Simulation summary

Ni(CH2CHCH2)(ads) on the mixed Ni–Si termination of NiSi(010) (unit cell edges b < a < c) | rev-vdW-DF2 | shortest interfacial Ni–Si bond, adsorbate Ni to surface Si 2.19 angstrom | shortest adsorbate-surface Ni-Ni bond length 2.44 angstrom | shortest interfacial C–Si bond, adsorbate C to surface Si 1.93 angstrom | maximum Ni–C bond distance in the adsorbate 2.16 angstrom | maximum C–H bond distance in the adsorbate 1.10 angstrom | r_max(C–C), adsorbate-internal bonds 1.50 angstrom
Ni(CH2CCH2) adsorbate on Ni-terminated δ-Ni2Si(100) (lattice axes b < a < c) | rev-vdW-DF2 | shortest interfacial Ni–Si bond, adsorbate Ni to surface Si 2.29 angstrom | shortest adsorbate-surface Ni-Ni bond length 2.42 angstrom | shortest interfacial C–Ni bond, adsorbate C to surface Ni 2.00 angstrom | shortest interfacial H–Ni bond, adsorbate H to surface Ni 1.72 angstrom | maximum Ni–C bond distance in the adsorbate 2.05 angstrom | maximum C–H bond distance in the adsorbate 1.16 angstrom